DFT results

Rh (rhodium) in Fm-3m, cubic, neutral vacancy
functional: PBEsol on r2SCAN geometries
remark: not checked against measurements
energy of formation: 2.17 eV

CH3NCCH_ads on ruthenium (10-11)
functional: optB88-vdW//rev-vdW-DF2
remark: the same calculation in rev-vdW-DF2 missed its lab check
reaction energy to form it from the gases CH4, NH3 and H2: 2.09 eV

BHBr_ads on molybdenum (110)
functional: r2SCAN+rVV10//rev-vdW-DF2
remark: the same calculation in rev-vdW-DF2 missed its lab check
reaction energy to form it from the gases BH3, HBr and H2: -3.30 eV

SiHCl adspecies on the Si termination of tetragonal MoSi2(112)
functional: rev-vdW-DF2
remark: this method missed its lab check
reaction energy to form it from the gases SiH4, HCl and H2: -1.48 eV